Calculated properties

Crystal, Space group, Case, Functional, Remark, Result
rhombohedral Mo5Ta3, R3m, "neutral Ta_Mo center (site 1 of 5), 32-atom host supercell", GGA-PBEsol, -, density of states within about 0.4 eV of the Fermi energy 0.582 states/eV per atom
orthorhombic Ru6NbHf5, Immm, -, HSE06 hybrid DFT, doubtful: it includes the strain energy of another functional's geometry, enthalpy of formation -0.89 eV/atom
Pd2Au5Ag2, C2/m, "(001) surface, 8.1 Å film", r2SCAN meta-GGA, -, surface formation energy 1.19 J m⁻²
tetragonal CrNa2KO4, I-42m, -, GGA-PBEsol, -, incompressibility 44 GPa
tetragonal Al2Ga2Mg, I4/mmm, "neutral Al_Mg center, 45-atom host supercell", r2SCAN meta-GGA, -, average outward displacement of the defect's nearest neighbors -0.006 Å; maximum host-atom displacement 0.015 Å
CsCl-type NpAs, -, "(110) face, 9.7 Å thick film", MACE-MPA-0 (machine-learned potential), -, surface formation energy 0.91 J m⁻²
monoclinic Hf2Se3, P2_1/m, "(010) face, 7.3 Å thick film", r2SCAN+D3(BJ), -, density of states within about 0.2 eV of the Fermi energy 0.336 states/eV per atom
rhombohedral ZrLa6O12, R-3, "neutral V_O center (next to 1 Zr), 38-atom supercell, elemental reference states", SevenNet-l3i5 (machine-learned potential), -, ΔEf -0.67 eV
cubic SrBaSi, F-43m, "(110) face, 13.6 Å thick film", MS-B86bl, doubtful: it includes the strain energy of another functional's geometry, surface formation energy 0.48 J m⁻²
orthorhombic Zn2RhHf, Cmm2, -, TM, -, density of states within about 0.4 eV of the Fermi energy 0.580 states/eV per atom
orthorhombic Cu3Ni3Co, Imm2, -, GGA-PBEsol, -, enthalpy of formation 0.05 eV/atom
Cu3Au-type Ir3Ta, -, -, AM05, -, density of states within about 0.4 eV of the Fermi energy 0.408 states/eV per atom